Calculated properties

formula & symmetry & functional & bulk modulus K [GPa] \\
\hline
rhombohedral Zr$_2$GaN & R$\bar{3}$m & HSE & 153 \\